Simulation summary

With rev-vdW-DF2, we obtain for the band of the symmetric Si-C stretch of CH3 bonded to Si (mixed with the motion of the slab's own bonds; one mode per cell) at the reacting site after the step O-H* + SiMe3(OEt) → O-SiMe2(OEt)* + CH4 on a-SiO2 (4.1 OH/nm²) (simulation cell of 1.5 nm²) (remark: one small patch, and a learned potential made the glass; the product may have lower forms) a mean length of the stretching bonds of 1.857 Å.
With rev-vdW-DF2, we obtain for the band of the Si-O stretch of O bonded to Hf and Si (mixed with the symmetric Hf-O stretch of O bonded to Hf and Si; the higher in wavenumber of 2 such; one mode per cell) at the reacting site after the step O-H* + O-HfCl3* → (O)2HfCl2* + HCl (earlier: HfCl4 binds at O-H and loses Cl as HCl) on 2×1-reconstructed (100) face of silicon with each row consisting of identically oriented OH–Si–Si–H dimers (simulation cell of 1.2 nm²) (remark: the product may have lower forms) a mean length of the stretching bonds of 1.687 Å.